First-principles data

Calculations on trigonal Mo₂W₂S₅Te₃ (P3m1) with r²SCAN+rVV10 yield an elastic stiffness constant C44 of 17.50 GPa and a Poisson's ratio (Voigt–Reuss–Hill average) of 0.207. Calculations on hexagonal Re₂GaC (P6₃/mmc) with PET-OMAD-S (machine-learned potential) yield an elastic stiffness constant C44 of 50.23 GPa, a Poisson's ratio (Voigt–Reuss–Hill average) of 0.378, a longitudinal wave speed c_L in a polycrystal of 4.867 km/s, a polycrystalline shear wave velocity of 2.155 km/s and a Θ_D (elastic) of 314.0 K. With DFT-LDA, we obtain for hexagonal SrAl₂P₂ (P6₃/mmc) an elastic stiffness constant C44 of 41.40 GPa, a Poisson's ratio (Voigt–Reuss–Hill average) of 0.232, a longitudinal wave speed c_L in a polycrystal of 6.466 km/s, a polycrystalline shear wave velocity of 3.822 km/s and a Θ_D (elastic) of 450.3 K. Calculations on tetragonal Hf₂IrSi₂ (P4/mbm) with PET-OMat-S (machine-learned potential) yield an elastic stiffness constant C44 of 111.4 GPa, a Poisson's ratio (Voigt–Reuss–Hill average) of 0.260, a longitudinal wave speed c_L in a polycrystal of 5.053 km/s, a polycrystalline shear wave velocity of 2.879 km/s and a Θ_D (elastic) of 375.0 K. Calculations on tetragonal Ba₄PBiO (I4mm) with MACE-MPA-0 (machine-learned potential) yield an elastic stiffness constant C44 of 12.35 GPa, a Poisson's ratio (Voigt–Reuss–Hill average) of 0.295, a longitudinal wave speed c_L in a polycrystal of 3.200 km/s, a polycrystalline shear wave velocity of 1.726 km/s and a Θ_D (elastic) of 174.4 K. Calculations on rhombohedral Cd₃HgS₂Te₂ (R3m) with GGA-PBEsol yield an elastic stiffness constant C44 of 12.12 GPa, a Poisson's ratio (Voigt–Reuss–Hill average) of 0.364, a longitudinal wave speed c_L in a polycrystal of 3.338 km/s, a polycrystalline shear wave velocity of 1.544 km/s and a Θ_D (elastic) of 167.8 K. Calculations on rhombohedral CaAl₂As₂ (R3̄m) with GGA-PBEsol yield an elastic stiffness constant C44 of 37.55 GPa, a Poisson's ratio (Voigt–Reuss–Hill average) of 0.236, a longitudinal wave speed c_L in a polycrystal of 5.704 km/s, a polycrystalline shear wave velocity of 3.354 km/s and a Θ_D (elastic) of 389.5 K. With PET-OMat-S (machine-learned potential), we obtain for tetragonal Mo₂Re₂FeCoGa₂ (P4̄m2) an elastic stiffness constant C44 of 85.20 GPa, a Poisson's ratio (Voigt–Reuss–Hill average) of 0.369, a longitudinal wave speed c_L in a polycrystal of 5.064 km/s, a polycrystalline shear wave velocity of 2.305 km/s and a Θ_D (elastic) of 321.0 K. With SevenNet-l3i5 (machine-learned potential), we obtain for rhombohedral In₅Ga₂P₆As (R3m) an elastic stiffness constant C44 of 32.63 GPa, a Poisson's ratio (Voigt–Reuss–Hill average) of 0.255, a H_V (empirical estimate) of 5.325 GPa, a longitudinal wave speed c_L in a polycrystal of 4.838 km/s, a polycrystalline shear wave velocity of 2.776 km/s and a Θ_D (elastic) of 312.9 K. With GGA-PBEsol, we obtain for rhombohedral CsNa₂Bi (R3̄m) an elastic stiffness constant C44 of 5.86 GPa, a Poisson's ratio (Voigt–Reuss–Hill average) of 0.167, a longitudinal wave speed c_L in a polycrystal of 2.202 km/s, a polycrystalline shear wave velocity of 1.392 km/s and a Θ_D (elastic) of 134.3 K. With PET-OMat-S (machine-learned potential), we obtain for tetragonal Co₃Mn₂Al₂Ni (P4̄m2) an elastic stiffness constant C44 of 139.7 GPa, a Poisson's ratio (Voigt–Reuss–Hill average) of 0.279, a longitudinal wave speed c_L in a polycrystal of 6.694 km/s, a polycrystalline shear wave velocity of 3.707 km/s and a Θ_D (elastic) of 541.9 K. Calculations on hexagonal MoAu₂ (P6/mmm) with EAM (force field) yield an elastic stiffness constant C44 of 26.49 GPa, a Poisson's ratio (Voigt–Reuss–Hill average) of 0.388, a longitudinal wave speed c_L in a polycrystal of 3.898 km/s, a polycrystalline shear wave velocity of 1.670 km/s and a Θ_D (elastic) of 216.6 K. With MACE-MPA-0 (machine-learned potential), we obtain for rhombohedral MgCdZn₂O₄ (R3m) an elastic stiffness constant C44 of 28.21 GPa, a Poisson's ratio (Voigt–Reuss–Hill average) of 0.353, a longitudinal wave speed c_L in a polycrystal of 5.460 km/s, a polycrystalline shear wave velocity of 2.601 km/s and a Θ_D (elastic) of 366.6 K. Calculations on tetragonal Rb₃AlF₆ (I4/m) with PET-MAD-S 1.6 (machine-learned potential) (remark: doubtful: the cell is unstable against strain in DFT) yield an elastic stiffness constant C44 of 0.34 GPa and a Poisson's ratio (Voigt–Reuss–Hill average) of 0.421. In the lab, Sn (I41/amd) shows a Vickers hardness of 5 kgf/mm² (typical value), a transverse speed of sound of 1740 m/s and a Debye temperature of 200 K (low-temperature value). In the lab, Sn (phase not stated) shows a longitudinal speed of sound of 3.32 km/s (plate (bulk) velocity). In the lab, Sn (tetragonal, I41/amd) shows a Poisson's ratio of 0.33 (298 K). With GGA-PBEsol, we obtain for tetragonal Sn (P4₃2₁2) an elastic stiffness constant C44 of 25.34 GPa, a Poisson's ratio (Voigt–Reuss–Hill average) of 0.244, a H_V (empirical estimate) of 3.575 GPa, a longitudinal wave speed c_L in a polycrystal of 3.238 km/s, a polycrystalline shear wave velocity of 1.884 km/s and a Θ_D (elastic) of 201.3 K. Calculations on tetragonal NiAuCu₂In₈ (I4/mmm) with GGA-PBEsol yield an elastic stiffness constant C44 of 37.34 GPa, a Poisson's ratio (Voigt–Reuss–Hill average) of 0.316, a longitudinal wave speed c_L in a polycrystal of 3.743 km/s, a polycrystalline shear wave velocity of 1.942 km/s and a Θ_D (elastic) of 235.4 K. Calculations on rhombohedral CoBiO (R3̄m) with SevenNet-0 (machine-learned potential) yield an elastic stiffness constant C44 of 1.94 GPa and a Poisson's ratio (Voigt–Reuss–Hill average) of 0.421. With SevenNet-0 (machine-learned potential), we obtain for CuGe4 (P3121) an elastic stiffness constant C44 of 15.72 GPa, a Poisson's ratio (Voigt–Reuss–Hill average) of 0.409, a longitudinal wave speed c_L in a polycrystal of 3.680 km/s, a polycrystalline shear wave velocity of 1.442 km/s and a Θ_D (elastic) of 185.3 K. With PET-OMat-S (machine-learned potential), we obtain for tetragonal WFe₂Ni (P4/mmm) an elastic stiffness constant C44 of 176.6 GPa, a Poisson's ratio (Voigt–Reuss–Hill average) of 0.244, a longitudinal wave speed c_L in a polycrystal of 5.335 km/s, a polycrystalline shear wave velocity of 3.104 km/s and a Θ_D (elastic) of 451.0 K. With SevenNet-0 (machine-learned potential), we obtain for Hf3Ru3GeSi2 (P-62m) an elastic stiffness constant C44 of 53.79 GPa, a Poisson's ratio (Voigt–Reuss–Hill average) of 0.394, a longitudinal wave speed c_L in a polycrystal of 4.702 km/s, a polycrystalline shear wave velocity of 1.964 km/s and a Θ_D (elastic) of 261.9 K. With GGA-PBEsol, we obtain for tetragonal Gd₂MnIr₄As₃ (P4̄m2) an elastic stiffness constant C44 of 66.27 GPa, a max. atomic spin moment m_s of 6.929 μB, a Poisson's ratio (Voigt–Reuss–Hill average) of 0.328, a longitudinal wave speed c_L in a polycrystal of 4.541 km/s, a polycrystalline shear wave velocity of 2.298 km/s and a Θ_D (elastic) of 297.2 K. With SevenNet-l3i5 (machine-learned potential), we obtain for hexagonal RuAl₃ (P6₃/mmc) an elastic stiffness constant C44 of 16.00 GPa, a Poisson's ratio (Voigt–Reuss–Hill average) of 0.420, a longitudinal wave speed c_L in a polycrystal of 5.775 km/s, a polycrystalline shear wave velocity of 2.139 km/s and a Θ_D (elastic) of 290.2 K. Calculations on Hf2Zr2C3O (R-3m) with MACE-MPA-0 (machine-learned potential) yield an elastic stiffness constant C44 of 136.0 GPa, a Poisson's ratio (Voigt–Reuss–Hill average) of 0.263, a longitudinal wave speed c_L in a polycrystal of 6.825 km/s, a polycrystalline shear wave velocity of 3.869 km/s and a Θ_D (elastic) of 549.8 K. With PET-OMat-S (machine-learned potential), we obtain for trigonal FeCoAl (P3m1) an elastic stiffness constant C44 of 88.81 GPa, a Poisson's ratio (Voigt–Reuss–Hill average) of 0.261, a longitudinal wave speed c_L in a polycrystal of 6.715 km/s, a polycrystalline shear wave velocity of 3.819 km/s and a Θ_D (elastic) of 559.7 K. Calculations on tetragonal La₂Pt₅Si₂ (P4/mmm) (on the lattice of Y2Pt5Si2) with r²SCAN yield an elastic stiffness constant C44 of 90.49 GPa, a Poisson's ratio (Voigt–Reuss–Hill average) of 0.378, a longitudinal wave speed c_L in a polycrystal of 4.482 km/s, a polycrystalline shear wave velocity of 1.984 km/s and a Θ_D (elastic) of 258.6 K. Calculations on rhombohedral In₄GaAs₄P (R3m) with PET-OMAD-S (machine-learned potential) yield an elastic stiffness constant C44 of 22.96 GPa, a Poisson's ratio (Voigt–Reuss–Hill average) of 0.298, a H_V (empirical estimate) of 3.981 GPa, a longitudinal wave speed c_L in a polycrystal of 4.134 km/s, a polycrystalline shear wave velocity of 2.217 km/s and a Θ_D (elastic) of 246.9 K. With PET-MAD-S 1.6 (machine-learned potential), we obtain for rhombohedral MoAlO₂ (R3̄m) an elastic stiffness constant C44 of 119.8 GPa, a Poisson's ratio (Voigt–Reuss–Hill average) of 0.299, a longitudinal wave speed c_L in a polycrystal of 8.206 km/s, a polycrystalline shear wave velocity of 4.393 km/s and a Θ_D (elastic) of 654.3 K. Calculations on rhombohedral Ta₇V (R3̄m) with SevenNet-l3i5 (machine-learned potential) yield an elastic stiffness constant C44 of 21.42 GPa, a Poisson's ratio (Voigt–Reuss–Hill average) of 0.450, a longitudinal wave speed c_L in a polycrystal of 3.816 km/s, a polycrystalline shear wave velocity of 1.150 km/s and a Θ_D (elastic) of 149.4 K. Experimentally, Ru (P63/mmc) has a longitudinal speed of sound of 6530 m/s, or 6.53 km/s. Experimentally, Ru (hcp, P63/mmc) has a Poisson's ratio of 0.251 and a transverse speed of sound of 3740 m/s. Experimentally, Ru (hexagonal, P63/mmc) has a Debye temperature of 600 K (approximate). Calculations on cubic Ru (Fm3̄m) with r²SCAN yield an elastic stiffness constant C44 of 267.2 GPa, a Poisson's ratio (Voigt–Reuss–Hill average) of 0.249, a longitudinal wave speed c_L in a polycrystal of 6.992 km/s, a polycrystalline shear wave velocity of 4.043 km/s and a Θ_D (elastic) of 559.6 K. Calculations on trigonal Hg₃Zn₃S₂Se₄ (P3m1) with PET-MAD-S 1.6 (machine-learned potential) yield an elastic stiffness constant C44 of 16.12 GPa, a Poisson's ratio (Voigt–Reuss–Hill average) of 0.343, a longitudinal wave speed c_L in a polycrystal of 3.531 km/s, a polycrystalline shear wave velocity of 1.727 km/s and a Θ_D (elastic) of 197.6 K. With PET-MAD-S 1.6+D3(BJ) (machine-learned potential), we obtain for trigonal In₇GaSe₄S₄ (P3m1) an elastic stiffness constant C44 of 9.80 GPa and a Poisson's ratio (Voigt–Reuss–Hill average) of 0.276. Calculations on rhombohedral Ca₂SrUO₆ (R3̄) with MACE-MPA-0 (machine-learned potential) yield an elastic stiffness constant C44 of 40.66 GPa, a Poisson's ratio (Voigt–Reuss–Hill average) of 0.293, a longitudinal wave speed c_L in a polycrystal of 5.366 km/s, a polycrystalline shear wave velocity of 2.905 km/s and a Θ_D (elastic) of 381.0 K.